## Ca1 Ge2 Mn2 [#139]
r2SCAN meta-GGA results
density: 5.19 g/cm³
energy above competing phases: -75 meV/atom
cohesive energy: 3.78 eV/atom
states at Fermi level: 0.25 per eV per atom